Ba₃NiNb₂O₉ (barium nickel niobate) (No. 164) was studied in r2SCAN+U, where its highest mode slope equals 6.2 cm-1/GPa, its highest mode Gruneisen parameter equals 1.19, its least Gruneisen parameter of modes from 50 cm-1 equals 0.5 and its bulk modulus equals 150 GPa. NiSb2 (Pnnm) was studied in r2SCAN, where its highest mode slope equals 5.1 cm-1/GPa, its highest mode Gruneisen parameter equals 2.03, its least Gruneisen parameter of modes from 50 cm-1 equals 0.6 and its bulk modulus equals 96 GPa. Within r2SCAN, kesterite copper zinc tin selenide is found to have a highest mode slope of 4.9 cm-1/GPa, a highest mode Gruneisen parameter of 1.40, a least Gruneisen parameter of modes from 50 cm-1 of -1.4 and a bulk modulus of 64 GPa. Within r2SCAN, Fe7Ir (Im-3m) is found to have a highest mode slope of 3.3 cm-1/GPa, a highest mode Gruneisen parameter of 2.05, a least Gruneisen parameter of modes from 50 cm-1 of 1.0 and a bulk modulus of 193 GPa.